First-principles data

With DFT (r2SCAN), we obtain for Co4IrPt4 (C2/m) a heat of formation of -0.04 eV per atom. Calculations on YCoGeO5 (Pbam) with DFT (r2SCAN) yield a crystallographic density Dx of 5.91 g cm⁻³, an energy above the lowest-energy combination of other phases of 1 meV atom⁻¹ and a cohesive energy per atom of 5.74 eV per atom. Calculations on the KXe34Cl (0001) surface (P-6m2) with r2SCAN+rVV10 (remark: perhaps lowered by a distortion) yield an E_surf of 0.10 J/m^2. With r2SCANh, we obtain for Sr2PaN3 (C2/m) a calculated minimum direct band gap of 2.35 eV, a calculated electronic band gap Eg with SOC included of 2.12 eV, a crystallographic density Dx of 7.20 g cm⁻³ and an energy above the lowest-energy combination of other phases of -118 meV atom⁻¹. Calculations on the point defect H_{i} in LiMgSb (P63mc) with r2SCAN+rVV10 yield a binding energy of a single interstitial H atom of -1.21 eV, a relaxation volume of one H interstitial of -4.5 Å³ and a ΔM_tot of the cell on adding one H atom of 0.00 μ_B. With DFT (r2SCAN), we obtain for the TaPt3 (12-2) surface (P21/m) an electron work function of 5.08 eV. Calculations on Ca2SnAsS6O24 (R3) with r2SCANh yield a calculated minimum direct band gap of 2.70 eV and a crystallographic density Dx of 2.88 g cm⁻³. Calculations on Cs3PbLa4Ta5O21 (P1) with hybrid DFT (HSE06) yield a calculated band gap Eg of 4.58 eV. With DFT (r2SCAN), we obtain for HfTiW2C4 (P63mc) a volume of 10.7 Å3/atom. With DFT (r2SCAN), we obtain for an isolated Cu solute atom in Zr5Si2C2N6 (R-3m) a solution energy of Cu relative to its pure element of 2.32 eV, a solution energy of Cu at the solubility limit of 2.32 eV, a Cu impurity relaxation volume Ω_rel of -2.6 Å³ and an excess of the dissolution enthalpy at saturation over its element-referenced value of 0.00 eV. Calculations on the point defect H_{i} in MgHg3S4 (P-43m) with the study of a defect (r2SCAN+rVV10, against HSE06's band edges) yield a formation energy of the defect with the Fermi level at mid-gap, under growth conditions that favour it of 0.64 eV. With DFT (r2SCAN), we obtain for chalcopyrite Ga2AsP a static dielectric constant for point-charge screening of 12.4. With DFT (r2SCAN), we obtain for NaYSn (P63/mmc) a B0 of 47 GPa. Calculations on La6AgBi5 (C2/m) with DFT (r2SCAN) yield a volume of 36.2 Å3/atom. With DFT (r2SCAN), we obtain for CsTa12Ge3C6Se6 (P-62m) a magnetization M of 0.00 Bohr magnetons per atom. Calculations on GeSi35C36 (P3m1) with DFT (r2SCAN) yield a heat of formation of -0.28 eV per atom. Calculations on the point defect P_{S} in RbLiZnS2 (I-4m2) with r2SCAN+rVV10, against HSE06's band edges yield a donor level below the CBM of 2.91 eV, an acceptor transition level of the dopant relative to the valence-band maximum of 1.78 eV and an ionization energy of the deepest defect level, measured from the nearer band edge of 1.78 eV. Calculations on EuMg11Si12O36 (Pmm2) with DFT (r2SCAN) yield an elastic shear modulus of 119 GPa and an elastic modulus of 301 GPa. Calculations on Zn2GaO2N (Cmc21) with DFT (r2SCAN) yield an electron band mass of 0.20 mₑ. Calculations on PbHfO4 (P2/c) with DFT (r2SCAN) yield a crystallographic density Dx of 9.57 g cm⁻³, an energy above the lowest-energy combination of other phases of 27 meV atom⁻¹ and a cohesive energy per atom of 5.78 eV per atom. With DD-RSH-CAM with spin-orbit coupling, we obtain for MgHg2CdGe2Si2P8 (P-4) a calculated band gap Eg of 2.01 eV. Calculations on the TlPbRu2O7 (010) surface (Imma) with DFT (r2SCAN) yield an E_surf of 0.88 J/m^2. With the study of doping limits (r2SCAN, against HSE06's band edges), we obtain for Zn2PtO4 (P1) a p-type dopability limit above the valence band edge of 0.99 eV, an n-type doping limit below the conduction band minimum of 1.07 eV and a min(n-type doping limit below CBM, p-type doping limit above VBM) of 0.99 eV. Calculations on Ni24OsSi7 (Pm-3m) with DFT (PBEsol) yield a heat of formation of -0.42 eV per atom.